Computed values

| Formula | Space group | Case | Method | Remark | Magnetic moment [μB per atom] | observed |
|---|---|---|---|---|---|---|
| NbCo2 | P63/mmc | -0.5% uniaxial strain along [0001] | DFT (r2SCAN) | - | 0.9 | - |
| tetragonal MnAg3 | P4/mmm, no. 123 | +2.4% shear strain between [110] and [001] | DFT (PBEsol) | - | 0.0 | - |
| orthorhombic CoPd5 | Cmmm, no. 65 | - | r2SCAN-L | doubtful: the cells may be in different spin or electronic states, so their differences needn't come from the stated change | 0.6 | - |
| hexagonal CaCo3CuB | P6/mmm, no. 191 | +1.5% biaxial strain in the (0001) plane | DFT (r2SCAN) | - | 0.5 | - |
| rhombohedral Mn3Pt2Fe3 | R-3m, no. 166 | at 3 GPa | DFT (PBEsol) | not the ground state | 2.0 | - |
| tetragonal MnFe2Si | P4/mmm, no. 123 | spins parallel | DFT-LDA | - | 0.8 | MnFe2Si (L21, Fm-3m): saturation moment per atom = 0.44 μB (spontaneous magnetisation at 4.2 or 5 K) |
| monoclinic PbVO3 | P21/m, no. 11 | spins ferromagnetic | mBJ | - | 0.2 | - |
| monoclinic NiAg2CuO4 | P2/m, no. 10 | +1% biaxial strain in the (001) plane | MS0 | - | 0.3 | - |
| Cr3Pt13 | Amm2 | - | DFT (r2SCAN) | not the ground state | 0.5 | - |
| monoclinic WTi2O6 | C2, no. 5 | - | DFT (PBEsol) | - | 0.1 | - |
| tetragonal Cr2FeGaN | P4/mmm, no. 123 | +2.4% biaxial strain in the (001) plane, other dimensions held | DFT-LDA | - | 0.3 | - |
| tetragonal LaMnAl6 | P4/mmm, no. 123 | spins alternating (001) planes | DFT (r2SCAN) | - | 0.0 | - |
| La2CrIr3P4 | P-4m2 | - | hybrid DFT (HSE06) | - | 0.3 | - |
| orthorhombic Ta3NbW2Co2 | Pmm2, no. 25 | on the lattice of Ta3NbW2Ru2 | optB88-vdW | - | 0.3 | - |
| cubic NbV4Co | F-43m, no. 216 | - | HISS | - | 0.5 | - |
| tetragonal Fe3CoMnNi | P4mm, no. 99 | +0.8% biaxial strain in the (001) plane | DFT (PBEsol) | - | 1.8 | - |
| tetragonal CrRuFe2 | P4/mmm, no. 123 | +2.4% uniaxial strain along [110] | DFT (PBEsol) | doubtful | 0.4 | - |
| tetragonal Fe3Pt2Ni5 | P4/mmm, no. 123 | - | WC | - | 1.2 | - |
| tetragonal HfMn2Ni9 | P4/mmm, no. 123 | +0.75% uniaxial strain along [100] | r2SCAN+rVV10 | - | 0.9 | - |
| tetragonal TaWCo4Al2 | P4/mmm, no. 123 | - | TPSS | - | 0.6 | - |
| rhombohedral Zr2Mo2CrC5 | R3m, no. 160 | -1% uniaxial strain along [0001] | DFT (r2SCAN) | - | 0.2 | - |
| monoclinic ScMnCl5 | C2/c, no. 15 | spins up-up-down-down | LDA+U | doubtful: it relaxed to a cell whose proportions differ from the given one's by over 8% | 0.0 | - |
| Gd3O | P6322 | - | r2SCAN+SOC | - | 6.0 | - |
| MnCo7 | P-6m2 | - | DFT (r2SCAN) | - | 2.0 | - |
| orthorhombic MnFeCo2Ni4 | Pmm2, no. 25 | - | revTPSS | - | 1.5 | - |
| rhombohedral ZnCrF6 | R-3, no. 148 | - | hybrid DFT (HSE06) | - | 0.2 | - |
| orthorhombic Hg2Mn3Se4Te | Imm2, no. 44 | - | DFT (PBEsol) | - | 1.5 | - |
| CaFeSi2 | Cmcm | at 2.5 GPa | DFT (PBEsol) | - | 0.0 | - |
| cubic Co2NiAl | Fm-3m, no. 225 | +0.8% uniaxial strain along [111] | SCAN | - | 0.7 | - |
| cubic MnCu4In | F-43m, no. 216 | spins up-up-down-down | OFR2 | - | 0.0 | - |
| trigonal VPt3Se4Te4 | P3m1, no. 156 | spins alternating (10-10) planes | r2SCAN+D3(BJ) | - | 0.0 | - |
| orthorhombic Hf2Ti2Mn3Ir | Pmmm, no. 47 | +0.8% biaxial strain in the (100) plane | DFT (r2SCAN) | doubtful | 0.2 | - |